Simulation summary

1. Ti3MoC4 (R-3m), neutral Mo vacancy, 32-atom cell, from the pure elements: r2SCAN+SOC E_form 4.8 eV
2. In₂GaAl₃Sb₆ (Pmm2), neutral aluminum-site vacancy (site 2 of 2), pure-element reservoirs, 48-atom supercell: HSE (remark: doubtful: it includes the strain energy of another functional's geometry) E_form 3.4 eV
3. Zr₅TaC₂N₄ (P6̄m2), neutral tantalum-site vacancy, pure-element reservoirs, 48-atom supercell: PET-OMAD-S (machine-learned potential) E_form 4.3 eV
4. SrCu₃ (C2/m), neutral nitrogen at an interstitial site, Sr-rich environment, 36 atoms per supercell: BEEF-vdW (remark: doubtful: it includes the strain energy of another functional's geometry) E_form 0.5 eV